Simulation summary

[DFT (r2SCAN)] amorphous Ga2O3, Ga atom (with a share of the trapped electrons; neighbours O at 1.90, 1.93, 2.05 and 2.19 Å; nearest metal Ga at 2.36 Å; 1.92 Å from the defect) at an O vacancy holding one H (charge -1; as H on metal; the missing O was bonded to 3 Ga; nearest metals Ga at 1.7 Å, Ga at 1.9 Å, Ga at 2.2 Å, Ga at 2.7 Å and Ga at 3.2 Å) (remark: not checked against measurements; a learned potential made the glass; metals trap two of the electrons, and in HSE06 such forms are almost never as stable as charge +1; without the cell's charged background, about 0.2 eV higher per unit of positive charge; with the core hole its sign may differ): Ga 1s binding energy shift without final-state effects, relative to the Ga average in the defect-free film = -0.20 eV, Ga 1s binding energy shift in the initial-state approximation, relative to the same atom without the defect = -0.28 eV